Calculated properties

Crystal, Symmetry, System, Functional, Work function [eV], observed
Ti3V2N6(001) surface, P21/m, -, DFT-r2SCAN, 6.11, -
RhPt2(102) surface, I4/mmm, -, r²SCAN+rVV10, 5.34, -
Zr2W3Re(20-25) surface, R-3m, -, DFT-r2SCAN, 3.84, -
LaHg2Ga3(010) surface, Cmcm, -, DFT-r2SCAN, 4.21, -
orthorhombic BaNi2P4(211) surface, -, non-spin-polarized, DFT-r2SCAN, 3.88, -
Gd4HfN5(10-17) surface, R-3m, -, DFT-r2SCAN, 2.53, -
TiBeSi(013) surface, Pnma, -, DFT-r2SCAN, 4.32, -
Ag3Au2Zn2(0001) surface, R-3m, -, DFT-r2SCAN, 4.80, -
WCoP(012) surface, Pnma, non-spin-polarized, r²SCAN+rVV10, 4.57, -
MoN2, P63/mmc, (0001) surface, r²SCAN+rVV10, 6.79, -
V3Tc2(215) surface, I4/mmm, -, DFT-r2SCAN, 4.03, -
Ba2PtGe3(10-10) surface, P-62m, -, r²SCAN+rVV10, 2.27, -
Al2Cr2Te5(0001) surface, P63/mmc, -, r²SCAN+rVV10, 3.50, -
RbThS2(0001) surface, R-3m, -, DFT-r2SCAN, 2.02, -
ZrSb2(101) surface, P4/nmm, -, DFT-r2SCAN, 4.67, -
CsSc2ZrTe2(001) surface, P4/mmm, -, DFT-r2SCAN, 1.89, -
Sc2CuAs(111) surface, Pmmn, -, DFT-r2SCAN, 3.85, -
Zr2PbN, P63/mmc, (0001) surface, DFT-r2SCAN, 4.67, -
ZrNbN2(111) surface, P4/nmm, -, DFT-r2SCAN, 2.43, -
Pd3Ag(110) surface, Pm-3m, -, DFT-r2SCAN, 4.76, -
Al2Ti3O2N4(0001) surface, R-3m, -, DFT-r2SCAN, 2.76, -
Ta2Si(310) surface, I4/mcm, -, DFT-r2SCAN, 4.25, -
Pt5Zn3(111) surface, Cmmm, -, DFT-r2SCAN, 4.93, -
Ba3NiScGeO4(001) surface, P4/nmm, non-spin-polarized, r²SCAN+rVV10, 1.22, -
Pb2Zr6N5, R-3m, (0001) surface, r²SCAN+rVV10, 4.70, -
Y2WIr3(10-11) surface, R-3m, -, DFT-r2SCAN, 3.00, -
Ta6W7InSb2(001) surface, P4/mmm, -, DFT-r2SCAN, 3.36, -
B20 CoSi(201) surface, P213, non-spin-polarized, r²SCAN+rVV10, 4.95, CoSi (P213): work function 4.87 eV (polycrystal)
Sc4TiGe3(11-22) surface, P-31m, -, DFT-r2SCAN, 3.69, -
V3WRe5Al(100) surface, I4/mmm, -, DFT (LDA), 5.13, -
CoZn3, P63/mmc, (21-30) surface, r²SCAN+rVV10, 4.46, -
Ti10GaSb6, P-31m, (21-30) surface, DFT-r2SCAN, 4.30, -